Computed values

[WC] rhombohedral YSiO (space group R-3m, No. 166), neutral N(i), periodic cell with 24 atoms: calculated gap between the highest occupied and lowest unoccupied levels = 0.000 eV